{"formula": "single Cu adatom on the Ta(110) surface alloy with 25 at.% Mo in the outermost layer", "xc": "r²SCAN+rVV10", "remark": "the added element's arrangement is assumed", "nearest-neighbor Ta distance at the saddle point of the minimum-barrier hop [Å]": 2.50, "hTS of the easiest hop (zero at the clean surface's outermost atom) [Å]": 1.99, "q_Bader at the saddle point of the easiest hop [e]": -0.40, "absolute Hirshfeld spin moment of the adatom at the saddle point of the easiest hop [μ_B]": 0.00}